Calculated properties

At the DFT-r2SCAN level, Ti3Pt4Sb4 [I-42m] (at 300 K) shows a phononic part of the thermal conductivity of 13 W/m·K, an isotopically pure lattice thermal conductivity of 13 W/m·K, a phonon thermal conductivity κph in grains of size 100 nm of 5.5 W/m·K, a thermal diffusivity α (lattice only) of 7.0 mm²/s, a CV per unit volume of 1.83 MJ/(m³ K) and an anharmonic phonon linewidth as a percentage of phonon frequency (weighted by heat capacity) of 0.42.

At the DFT-r2SCAN level, Tl2Te3O7 [P-1] (at 300 K) shows a phonon thermal conductivity along the a axis of 0.80 W/m·K, a lattice thermal conductivity along the b axis of 0.60 W/m·K and a κL along c of 0.51 W/m·K.

At the DFT-r2SCAN level, Ba₃BP₃O₁₂ [Ibca] (at 300 kelvin) shows a phononic part of the thermal conductivity of 0.87 W/m·K, an isotopically pure lattice thermal conductivity of 0.88 W/m·K, a phonon thermal conductivity κph in grains of size 100 nm of 0.82 W/m·K, a thermal diffusivity α (lattice only) of 0.48 mm²/s, a CV per unit volume of 1.82 MJ/(m³ K) and an anharmonic phonon linewidth as a percentage of phonon frequency (weighted by heat capacity) of 4.5.

At the r²SCAN+U level, MnInGaO₄ [Imma] (at 300 kelvin) shows a phonon thermal conductivity along the a axis of 19 W/m·K, a lattice thermal conductivity along the b axis of 20 W/m·K and a κL along c of 18 W/m·K.

According to DFT-r2SCAN, BaBiSbO₆ [P3̄1c] (at 600 kelvin) has a phonon thermal conductivity along the a axis of 2.9 W/m·K, a lattice thermal conductivity along the b axis of 2.9 W/m·K and a κL along c of 1.6 W/m·K.

According to DFT-r2SCAN, Zn₃BeS₄ [I4̄2m] (at 600 kelvin) has a phononic part of the thermal conductivity of 8.2 W/m·K, an isotopically pure lattice thermal conductivity of 8.4 W/m·K, a phonon thermal conductivity κph in grains of size 100 nm of 3.9 W/m·K, a thermal diffusivity α (lattice only) of 3.7 mm²/s, a CV per unit volume of 2.19 MJ/(m³ K) and an anharmonic phonon linewidth as a percentage of phonon frequency (weighted by heat capacity) of 2.0.

At the DFT-r2SCAN level, MgCo2S4 [Fd-3m] (at 300 K) shows a phononic part of the thermal conductivity of 21 W/m·K, an isotopically pure lattice thermal conductivity of 21 W/m·K, a phonon thermal conductivity κph in grains of size 100 nm of 9.9 W/m·K, a thermal diffusivity α (lattice only) of 9.8 mm²/s, a CV per unit volume of 2.13 MJ/(m³ K) and an anharmonic phonon linewidth as a percentage of phonon frequency (weighted by heat capacity) of 0.42.

According to DFT-r2SCAN, GdCuO₂ [R3̄m] (at 600 kelvin) has a phonon thermal conductivity along the a axis of 7.1 W/m·K, a lattice thermal conductivity along the b axis of 7.1 W/m·K and a κL along c of 7.9 W/m·K.

According to r²SCAN+rVV10, Ca₃GeSe₄ [Pmm2] (at 300 kelvin) has a phonon thermal conductivity along the a axis of 3.4 W/m·K, a lattice thermal conductivity along the b axis of 1.8 W/m·K and a κL along c of 2.7 W/m·K.

According to DFT-r2SCAN, Sr2V2O7 [P-1] (at 600 K) has a phonon thermal conductivity along the a axis of 1.4 W/m·K, a lattice thermal conductivity along the b axis of 1.1 W/m·K and a κL along c of 1.0 W/m·K.

At the r²SCAN+rVV10 level, Zn₂P₂S₆ (zinc phosphorus trisulfide) [C2/m] (at 300 kelvin) shows a phonon thermal conductivity along the a axis of 1.7 W/m·K, a lattice thermal conductivity along the b axis of 1.6 W/m·K and a κL along c of 1.4 W/m·K.

At the DFT-r2SCAN level, Sr₂Pt₃O₉ [I23] (at 600 kelvin) (remark: metallic, and in good metals electrons carry most of the heat; the lattice part leaves out scattering by electrons, so may be too high) shows a phononic part of the thermal conductivity of 2.6 W/m·K, an isotopically pure lattice thermal conductivity of 2.6 W/m·K, a phonon thermal conductivity κph in grains of size 100 nm of 2.0 W/m·K, a thermal diffusivity α (lattice only) of 0.96 mm²/s, a CV per unit volume of 2.68 MJ/(m³ K) and an anharmonic phonon linewidth as a percentage of phonon frequency (weighted by heat capacity) of 2.4.